{"formula": "gas-phase dissociative ionization e⁻ + AlBr3(SMe2) → AlBr2(SMe2) + Br⁺ + 2 e⁻", "xc": "B2GP-PLYP-D3(BJ)//ωB97X-D3(BJ)", "remark": "not checked against measurements", "E_th (thermochemical, 0 K) [eV]": 16.16}
{"formula": "Cu_5 on H-terminated Si(100)-(2×1), one H per dimer atom", "case": "lowest-energy non-flat-lying structure", "xc": "r2SCAN+rVV10", "r_min(Cu-Cu) within the cluster [Å]": 2.28, "nearest-neighbor distance to a surface H atom [Å]": 1.58, "total Bader charge of the cluster [e]": -0.20, "net Hirshfeld spin moment of the cluster [Bohr magnetons]": 0.5, "metal–support adhesion energy of the whole cluster, with the free cluster held in its adsorbed shape (positive if bound) [eV]": 4.91}
{"formula": "an intermediate of the gas-phase silylation Rh(CH2CHCH2)(CO)2 + SiH4 → Rh(SiH3)(CO)2 + CH3CHCH2", "case": "singlet, whose only reacting bonds are the old Rh-C and the new Rh-Si", "xc": "r2SCAN-D4//ωB97X-D3(BJ)", "remark": "not checked against measurements", "enthalpy minus the summed enthalpies of the isolated reactants, all at 298 K [kJ mol⁻¹]": -22.7}
{"formula": "C54 TiSi2 (131) twin boundary with interstitial hydrogen", "case": "2.74 solute atoms per square nanometre, a-axis shortest, c-axis longest", "xc": "LAK + Landauer transport", "remark": "the same calculation in r2SCAN missed its lab check on pure metals' clean boundaries; may not be converged", "change in specific resistance relative to the clean grain boundary [fΩ m²]": 0.060, "specific resistance [fΩ m²]": 1.97, "electron reflection coefficient R (mean) [%]": 55.3, "conductance per area from the Landauer formula [×10¹⁵ S/m²]": 0.2805}
{"formula": "gaseous AlH3⁺", "case": "doublet, cation of: aluminium trihydride", "xc": "ωB97X-D3(BJ)", "harmonic frequency 1 of 6 (lowest to highest) [cm^-1]": 395, "harmonic frequency 2 of 6 (lowest to highest) [cm^-1]": 506, "harmonic frequency 3 of 6 (lowest to highest) [cm^-1]": 751, "harmonic frequency 4 of 6 (lowest to highest) [cm^-1]": 1271, "harmonic frequency 5 of 6 (lowest to highest) [cm^-1]": 1650, "harmonic frequency 6 of 6 (lowest to highest) [cm^-1]": 2125}
{"formula": "isolated Cu adatom on 2 ML of pseudomorphic Ag on Mo(110)", "xc": "r2SCAN+rVV10", "remark": "the added element's arrangement is assumed", "nearest-neighbor Ag distance at the lowest-energy site [Å]": 2.55, "adatom z coordinate at its ground-state site, with the clean surface's topmost atom at z = 0 [Å]": 1.72, "Bader partial charge at the energetically preferred site [e]": 0.05, "magnitude of the adatom's Hirshfeld magnetic moment (spin only) at the lowest-energy site [Bohr magnetons]": 0.00}
{"formula": "monoclinic HfO2", "sg": "P21/c", "case": "In on Hf's site next to a vacancy of O, on the O site with 3 Hf neighbours at a mean 2.08 Å, net spin 0 μB at charge -1 and 1 μB at charge -2", "xc": "HSE06 hybrid DFT", "remark": "such energies were too low in their lab check", "vertical optical transition energy for electron ionization at q = -2 [eV]": 1.13}
{"formula": "Ge-doped monoclinic ZrO2 (P21/c) with 3.12% of cation sites doped and uncompensated O vacancies on 3.12% of O sites", "case": "fully relaxed, single Zr31GeO62 SQS", "xc": "HSE06 on r2SCAN+rVV10 geometries", "remark": "not checked against measurements", "calculated electronic band gap (counting any defect levels) [eV]": 2.11}
{"formula": "gas-phase reaction Rh(MeCp)(C2H4)2 → Rh(MeCp)(C2H4) + C2H4", "xc": "a collision-limit estimate on CCSD(T)//PBE0-D3(BJ)", "remark": "not checked against measurements", "log₁₀ of the upper-bound high-pressure-limit rate coefficient in s⁻¹ at 200 °C": -0.1, "log₁₀ of the upper-bound high-pressure-limit rate coefficient in s⁻¹ at 300 °C": 3.1, "log₁₀ of the upper-bound high-pressure-limit rate coefficient in s⁻¹ at 400 °C": 5.4}
{"formula": "acidic Si–C hydrolysis (cluster: Si(NH2)3-CH2SiH3, model for: SiCN, etchant: aq. H3O⁺)", "case": "plus 3 explicit H2O, etchant conc. 1 M, proceeding associatively", "xc": "PBE0-D3(BJ)/SMD//B3LYP-D4", "remark": "this method missed its lab check", "product-complex free energy at 25 °C, referenced to the free reactants [kJ mol⁻¹]": -159.6}
{"formula": "Ag(110) substrate with a pseudomorphic Fe coating", "xc": "DFT (PBEsol)", "remark": "the same calculation in r2SCAN+rVV10 missed its lab check on wetting; two layers have merged into one denser, buckled layer", "energy cost per atom of growing monolayer 2 from strain-free bulk metal [eV]": 0.56, "energy cost per atom of growing monolayer 3 from strain-free bulk metal [eV]": -0.14}
{"formula": "gas-phase CO⁺ formation via e⁻ + ScCl3(CO) → ScCl3 + CO⁺ + 2e⁻", "xc": "B2GP-PLYP-D3(BJ)//ωB97X-D3(BJ)", "remark": "not checked against measurements", "E_th (thermochemical, 0 K) [eV]": 14.76}
{"formula": "gas-phase dissociative ionization e⁻ + HNMe2 → NHMe⁺ (rearranged) + CH3 + 2 e⁻", "case": "parent molecule: dimethylamine", "xc": "B2GP-PLYP-D3(BJ)//ωB97X-D3(BJ)", "remark": "this method's mean absolute error is over its lab check's limit", "E_th (thermochemical, 0 K) [eV]": 9.29}
{"formula": "aluminum nitride", "case": "tungsten-for-aluminum substitution (WAl), ground-state configuration in each charge state", "xc": "r2SCAN meta-GGA", "remark": "not checked against measurements", "V_rel (q = +1, E_F = VBM) [Å^3]": 5.7, "relaxation volume at charge +1, Fermi level at the bottom of the conduction band [Å^3]": 12.4, "∂E^f/∂ε_biax, (001) plane, tensile ε > 0, q = +1, E_F = VBM [meV/%]": -88, "∂E_form/∂ε for [100] uniaxial loading with free lateral relaxation, tensile strain positive, charge +1, Fermi energy at the VBM [meV/%]": -31}
{"formula": "wurtzite AlN alloyed with Y at 25% of the cation sites", "case": "fully relaxed, single Al36Y12N48 SQS", "xc": "DFT (PBEsol)", "remark": "the same calculation in r2SCAN+rVV10 missed its lab check", "ε_∞ perpendicular to c": 5.42, "ion-clamped dielectric constant parallel to c": 5.54}
{"formula": "the gas-phase ion-pair formation e⁻ + SiCl3(OtBu) → SiCl3⁻ + OtBu⁺ (rearranged) + e⁻", "xc": "ωB97M-V//ωB97X-D3(BJ)", "remark": "not checked against measurements", "E_th (thermochemical, 0 K) [eV]": 7.94}